First-principles data

Nb2 Ta1 (I4/mmm, no. 139), (001) slab, 4.9 Å thin film
functional: HISS+SOC
E$_{vac}$ − E$_{F}$: 3.51 eV

FeGa2Al6 (P-62m), (10-10) surface, 12.1 Å film
functional: r2SCAN+SOC
E$_{vac}$ − E$_{F}$: 4.25 eV

As2 Ba1 Fe1 Mn1 (I$\bar{4}$m2, no. 119), (100) slab, 7.9 Å thin film
functional: r2SCAN
E$_{vac}$ − E$_{F}$: 3.75 eV

Se1 Te1 W1 (C2/m, no. 12), two-dimensional (2D) nanosheet, layer number N = 1
functional: rev-vdW-DF2
E$_{vac}$ − E$_{F}$: 4.79 eV

Ba1 Ge3 Pd1 (I4mm, no. 107), (100) slab, 6.8 Å thin film
functional: PBEsol
E$_{vac}$ − E$_{F}$: 3.68 eV

Rh1 S4 Ti2 (C2/m, no. 12), (110) slab, 9.7 Å thin film
functional: r2SCAN
E$_{vac}$ − E$_{F}$: 4.97 eV

Pt1 Sn2 (P2$_{1}$/c, no. 14), (010) slab, 13.1 Å thin film
functional: PBEsol
E$_{vac}$ − E$_{F}$: 4.26 eV

ZrAuIn (P-62m), (10-10) surface, 18.7 Å film
functional: HSE06
E$_{vac}$ − E$_{F}$: 4.05 eV

Pd8Al2Sb (C2/m), (100) surface, 19.8 Å film
functional: r2SCAN
E$_{vac}$ − E$_{F}$: 4.55 eV

Mo1 O6 V2 (P4$_{2}$/mnm, no. 136), (001) slab, 8.2 Å thin film
functional: WC
E$_{vac}$ − E$_{F}$: 4.18 eV

Au1 Cu1 Si2 Y1 (I$\bar{4}$m2, no. 119), (100) slab, 12.1 Å thin film
functional: r2SCAN+SOC
E$_{vac}$ − E$_{F}$: 4.21 eV

La1 Pd1 Si1 (P6$_{3}$/mmc, no. 194), (11$\bar{2}$0) slab, 4.2 Å thin film
functional: PBEsol
E$_{vac}$ − E$_{F}$: 3.75 eV

Br6 K2 Ru1 (C2/m, no. 12), (110) slab, 11.7 Å thin film
functional: PBEsol
E$_{vac}$ − E$_{F}$: 5.58 eV

Bi2 Sb1 Te1 (R$\bar{3}$m, no. 166), (11$\bar{2}$0) slab, 6.9 Å thin film
functional: MGGAC
E$_{vac}$ − E$_{F}$: 4.65 eV

Nb4Au (C2/m), (001) surface, 21.7 Å film
functional: HSE06
E$_{vac}$ − E$_{F}$: 3.60 eV

Mo1 Ta1 W2 (Immm, no. 71), (010) slab, 6.7 Å thin film
functional: r2SCAN
E$_{vac}$ − E$_{F}$: 4.80 eV

Au1 Cu1 Pt4 (P4/mmm, no. 123), (110) slab, 9.8 Å thin film
functional: HSE06
E$_{vac}$ − E$_{F}$: 5.50 eV

LaIr4Ge6, (001) film, about 9 Å thick (on the ordered crystal's own axes), with Pb for the outermost Ge
functional: HSE06
E$_{vac}$ − E$_{F}$: 4.14 eV

Ag1 Al1 Se2 (R$\bar{3}$m, no. 166), (10$\bar{1}$0) slab, 5.4 Å thin film
functional: PBEsol
E$_{vac}$ − E$_{F}$: 5.01 eV

Hf1 Sc5 Zn6, (010)-oriented slab, thickness ≈ 14 Å, indexed as {110} in the underlying cubic cell
functional: vdW-DF
E$_{vac}$ − E$_{F}$: 2.96 eV

Ru2 V5 (C2/m, no. 12), (100) slab, 4.6 Å thin film
functional: optB88-vdW
E$_{vac}$ − E$_{F}$: 4.29 eV

MnFe3Ni (I4mm), (110) surface, 7.9 Å film
functional: r2SCAN
remark: doubtful
E$_{vac}$ − E$_{F}$: 4.44 eV

Hf3Ti2S4Se6, neutral Ti vacancy (next to 4 S and 2 Se) in a sheet, 30-atom cell
functional: rev-vdW-DF2
remark: doubtful: the cell, or its vacuum, may be too small for this result
E$_{vac}$ − E$_{F}$: 6.24 eV

FeCo2 (C2/m), (001) surface, 7.9 Å film
functional: HSE06
E$_{vac}$ − E$_{F}$: 3.74 eV